r2SCAN meta-GGA predicts that Sr3Mg2In9 in Immm has an imaginary part of the dielectric constant due to interband transitions at 0.5 eV of 56, an imaginary part of the dielectric constant due to interband transitions at 0.75 eV of 33, an imaginary part of the dielectric constant due to interband transitions at 1 eV of 29, an imaginary part of the dielectric constant due to interband transitions at 1.25 eV of 28, an imaginary part of the dielectric constant due to interband transitions at 1.5 eV of 32 and an imaginary part of the dielectric constant due to interband transitions at 2 eV of 28.
r2SCAN+rVV10 gives InGaS3 in P1, triclinic a hole effective mass at 2° from the normal to the bc plane of 3.0 mₑ, a m_h at 10° to [001] of 7.7 mₑ and an effective mass of holes at 18° to the b-axis of 9.6 mₑ.
r2SCAN meta-GGA gives CaMnFeP2 in I-4m2, tetragonal an absorption cross section per unit volume of a small sphere in water from 400 to 700 nm of 16 μm²/μm³ and an absorption cross section per unit volume of a small sphere in water from 700 to 1350 nm of 5.3 μm²/μm³.
r2SCAN meta-GGA predicts that Sr2ZrTaO6 in C2/m, monoclinic has a Sr 4d PDOS at E_F (states/eV/Sr atom) of 0.060, a Zr 4d PDOS at E_F (states/eV/Zr atom) of 0.80, a Ta 5d PDOS at E_F (states/eV/Ta atom) of 1.08 and an O 2p PDOS at E_F (states/eV/O atom) of 0.030.
r2SCAN meta-GGA gives BaSr2RuO6 in P2_1/c, monoclinic a calculated E_g of 0.00 eV.
r2SCAN meta-GGA gives ZrCu2Zn9 in I4_1/amd, tetragonal an occupation n_4d per Zr atom of 3.7, a Zr 4d-band center vs. E_F (occupied states) of -1.80 eV, an occupation n_3d per Cu atom of 9.8, a Cu 3d-band center vs. E_F (occupied states) of -3.55 eV, an occupation n_3d per Zn atom of 10 and a Zn 3d-band center vs. E_F (occupied states) of -7.81 eV.
r2SCAN meta-GGA gives Zr6RuPd in I4/mmm an absorption cross section per unit volume of a small sphere in water from 400 to 700 nm of 14 μm²/μm³ and an absorption cross section per unit volume of a small sphere in water from 700 to 1350 nm of 4.2 μm²/μm³.
r2SCAN meta-GGA predicts that YCo4Si6 in I-42m, tetragonal has a ΔH_f of -0.46 eV atom⁻¹.
r2SCAN meta-GGA gives Fe2Pd3Pt2 in Cmmm an average Fe Bader charge of 0.78 e, an average Pd Bader charge of -0.22 e and an average Pt Bader charge of -0.44 e.
r2SCAN+rVV10 gives Cs2CuAmCl6 in Fm-3m a real part of the dielectric function at 633 nm of 3.1 and an imaginary dielectric function ε_2(633 nm) of 0.01.
r2SCAN meta-GGA gives omega-hafnium a C11 of 207 GPa, a C12 of 75.8 GPa, a C13 of 45.8 GPa, a C33 of 262 GPa and a C44 of 58.0 GPa.
r2SCAN meta-GGA predicts that RhIr2Pt in P4mm, tetragonal has a Rh 4d PDOS at E_F (states/eV/Rh atom) of 1.09, an Ir 5d PDOS at E_F (states/eV/Ir atom) of 0.92 and a Pt 5d PDOS at E_F (states/eV/Pt atom) of 0.79.